[DFT (r2SCAN)] Ga3ZrHf2 in Cmmm: density = 9.966 g/cm³, mean distance to the nearest neighbour = 2.919 Å, lattice constant a = 4.246 Å, lattice constant b = 12.77 Å, lattice constant c = 4.040 Å, mean distance from the Ga site to its 12 nearest neighbours = 2.957 Å